the aqueous conversion of [Ce(C2O4)2(H2O)5] (capped square antiprismatic, singlet, ligand bound by 4 carboxyl O) to [Ce(C2O4)2(H2O)3] (capped trigonal prismatic, singlet, ligand bound by 4 carboxyl O), balanced by liquid water; ligand, in any protonation state: oxalate by r2SCAN-D4/SMD//B3LYP-D4 with no outer waters (remark: not checked against measurements) -> ΔG⦵ at 25 °C 3.5 kJ mol⁻¹
aqueous conversion of [Ge(H3SiO4)2(OH)3]⁻ (trigonal bipyramidal, singlet, ligand bound by 2 O, protonated at O ×6) to [GeO(H3SiO4)2(OH)]⁻ (tetrahedral, singlet, ligand bound by 2 O, protonated at O ×6), balanced by liquid water; ligand, in any protonation state: silicate by ωB97M-V/SMD//B3LYP-D4 with no outer waters (remark: not checked against measurements) -> ΔG⦵ at 25 °C 11.9 kJ mol⁻¹
aqueous conversion of [Fe(C5H11NO2S)(OH)(H2O)4]²⁺ (octahedral, sextet, ligand bound by 1 carboxyl O, protonated at amine N) to [Fe(C5H10NO2S)(H2O)4]²⁺ (pentagonal bipyramidal, sextet, ligand bound by 1 amine N, 1 carboxyl O and 1 thioether S), balanced by liquid water; ligand, in any protonation state: L-methioninate by PBE0-D3(BJ)/SMD//B3LYP-D4 with no outer waters (remark: not checked against measurements) -> ΔG⦵ at 25 °C 21.1 kJ mol⁻¹
aqueous conversion of [Pt(C2O4)(OH)2(H2O)2] (octahedral, singlet, ligand bound by 2 carboxyl O) to [Pt(C2HO4)(OH)3(H2O)2] (octahedral, singlet, ligand bound by 1 carboxyl O, protonated at carboxyl O), balanced by liquid water; ligand, in any protonation state: oxalate by r2SCAN-D4/SMD//B3LYP-D4 with no outer waters (remark: not checked against measurements) -> ΔG⦵ at 25 °C 29.2 kJ mol⁻¹
aqueous conversion of [Pb(C2H7NO)(OH)]⁺ (distorted trigonal pyramidal, singlet, ligand bound by 1 alcohol OH and 1 amine N, protonated at coordinated alcohol O) to [Pb(C2H6NO)(H2O)]⁺ (trigonal pyramidal, singlet, ligand bound by 1 alcohol O and 1 amine N), balanced by liquid water; ligand, in any protonation state: ethanolamine by r2SCAN-D4/SMD//B3LYP-D4 with no outer waters (remark: not checked against measurements) -> ΔG⦵ at 25 °C -3.6 kJ mol⁻¹
aqueous conversion of [Ni(HO2)(H2O2)(O2)(H2O)3] (octahedral, quartet, ligand bound by 2 O and 1 OH, protonated at O ×2 and coordinated O) to [Ni(HO2)(H2O2)(O2)(H2O)2] (octahedral, doublet, ligand bound by 3 O and 1 OH, protonated at O ×2 and coordinated O), balanced by liquid water; ligand, in any protonation state: peroxide by r2SCAN-D4/SMD//B3LYP-D4 with no outer waters (remark: not checked against measurements; a ligand is largely a radical, so the oxidation state is only formal) -> ΔG⦵ at 25 °C 23.5 kJ mol⁻¹
aqueous conversion of [Mn(C6H6O7)(H2O)3] (octahedral, sextet, ligand bound by 1 alcohol OH and 2 carboxyl O, protonated at carboxyl O and coordinated alcohol O) to [Mn(C6H6O7)(H2O)5] (octahedral, sextet, ligand bound by 1 carboxyl O, protonated at alcohol O and carboxyl O), balanced by liquid water; ligand, in any protonation state: citrate by PBE0-D3(BJ)/SMD//B3LYP-D4 with no outer waters (remark: not checked against measurements) -> ΔG⦵ at 25 °C 13.0 kJ mol⁻¹
aqueous conversion of [RuO2(C4H4O6)(H2O)] (trigonal bipyramidal, triplet, ligand bound by 1 alcohol O and 1 carboxyl O, protonated at alcohol O and carboxyl O) to [RuO(C4H5O6)(OH)3] (square pyramidal, singlet, ligand bound by 1 alcohol O, protonated at alcohol O and carboxyl O ×2), balanced by liquid water; ligand, in any protonation state: L-tartrate by LC-ωPBE-D3(BJ)/SMD//B3LYP-D4 with no outer waters (remark: not checked against measurements) -> ΔG⦵ at 25 °C 27.0 kJ mol⁻¹
aqueous conversion of [Ce(H2PO4)3(H2O)6] (tricapped trigonal prismatic, doublet, ligand bound by 3 phosphoryl O, protonated at phosphoryl O ×6) to [Ce(H2PO4)3(H2O)4] (pentagonal bipyramidal, doublet, ligand bound by 3 phosphoryl O, protonated at phosphoryl O ×6), balanced by liquid water; ligand, in any protonation state: phosphate by PBE0-D3(BJ)/SMD//B3LYP-D4 with no outer waters (remark: not checked against measurements) -> ΔG⦵ at 25 °C 6.6 kJ mol⁻¹
aqueous conversion of [Ni(NH3)2(H2O)4]³⁺ (octahedral, doublet) to [Ni(NH3)2(H2O)4]³⁺ (octahedral, quartet) by ωB97M-V/SMD//B3LYP-D4 with no outer waters (remark: not checked against measurements) -> ΔG⦵ at 25 °C 83.7 kJ mol⁻¹
aqueous conversion of [Cu(C2H8N2)(OH)(H2O)]⁺ (square planar, doublet, ligand bound by 2 amine N) to [Cu(C2H8N2)(OH)(H2O)2]⁺ (square pyramidal, doublet, ligand bound by 2 amine N), balanced by liquid water; ligand, in any protonation state: ethylenediamine by ωB97M-V/SMD//B3LYP-D4 with 12 explicit outer waters and a learned potential's vibrations (remark: not checked against measurements; unsure by about 10 kJ/mol) -> ΔG⦵ at 25 °C 7.0 kJ mol⁻¹
aqueous conversion of [GeF2(H2O)] (trigonal pyramidal, singlet) to [GeF2(H2O)2] (seesaw, singlet), atom balance closed with H2O(liq) by r2SCAN-D4/SMD//B3LYP-D4 with no outer waters (remark: not checked against measurements) -> ΔG⦵ at 25 °C 11.9 kJ mol⁻¹
aqueous conversion of [As(H2PO4)2(OH)4]⁻ (octahedral, singlet, ligand bound by 2 phosphoryl O, protonated at phosphoryl O ×4) to [AsO(HPO4)(H2PO4)(OH)]⁻ (tetrahedral, singlet, ligand bound by 2 phosphoryl O, protonated at phosphoryl O ×3), balanced by liquid water; ligand, in any protonation state: phosphate by LC-ωPBE-D3(BJ)/SMD//B3LYP-D4 with no outer waters (remark: not checked against measurements) -> ΔG⦵ at 25 °C -1.1 kJ mol⁻¹
aqueous conversion of [La(HO2)2(OH)(H2O)3] (roughly dodecahedral, singlet, ligand bound by 2 O and 2 OH, protonated at coordinated O ×2) to [La(HO2)2(OH)(H2O)5] (capped square antiprismatic, singlet, ligand bound by 1 O and 2 OH, protonated at coordinated O ×2), balanced by liquid water; ligand, in any protonation state: peroxide by ωB97M-V/SMD//B3LYP-D4 with no outer waters (remark: not checked against measurements) -> ΔG⦵ at 25 °C 21.2 kJ mol⁻¹
aqueous conversion of [V(C2H5O7P2)(OH)(H2O)3]⁻ (octahedral, triplet, ligand bound by 2 phosphoryl O, protonated at alcohol O and phosphoryl O) to [V(C2H6O7P2)(OH)2(H2O)2]⁻ (octahedral, triplet, ligand bound by 2 phosphoryl O, protonated at alcohol O and phosphoryl O ×2), balanced by liquid water; ligand, in any protonation state: 1-hydroxyethane-1,1-diphosphonate by ωB97M-V/SMD//B3LYP-D4 with 12 explicit outer waters and a learned potential's vibrations (remark: not checked against measurements; unsure by about 10 kJ/mol) -> ΔG⦵ at 25 °C 9.0 kJ mol⁻¹
aqueous conversion of [Ce(C4H5NO4)(H2O)6]⁺ (tricapped trigonal prismatic, doublet, ligand bound by 1 amine N and 2 carboxyl O) to [Ce(C4H6NO4)(OH)(H2O)5]⁺ (capped octahedral, doublet, ligand bound by 1 carboxyl O, protonated at amine N), balanced by liquid water; ligand, in any protonation state: iminodiacetate by PBE0-D3(BJ)/SMD//B3LYP-D4 with no outer waters (remark: not checked against measurements; a structure keeps a stray imaginary mode) -> ΔG⦵ at 25 °C 27.7 kJ mol⁻¹